Computed values

## Bi2NiHfO6 [P2_1/c]
r2SCAN+U shifted to the HSE06 gap results
refractive index n (λ → ∞): 2.40
electronic contribution to the dielectric constant: 5.75
RI at 589 nm: 2.49
optical birefringence (λ → ∞): 0.044
birefringence value (Δn) at λ = 589 nm: 0.048
Abbe number: 20